Rb2CaSiO4 (I-4), (301) surface | r2SCAN | surface energy: 0.72 J m⁻²